At the HSE06 ΔSCF on r2SCAN+rVV10 geometries level, a surface F atom (bonded to Hf; 0.9 Å above the adsorbate-free surface's top heavy atom) beside reacted F2 (split into 2 × F (on Hf)) on fluorinated m-HfO2(001) with 7.6 bridging F/nm² (coverage 0.95 per nm²) (remark: its lab check passed, but had no case like this; one of several forms of this termination; the surface is metastable, as it has a lower form; other products may be lower) shows a core-level F 1s binding energy (from the vacuum level of the adsorbate-free surface, calibrated to one measured line) of 690.35 eV.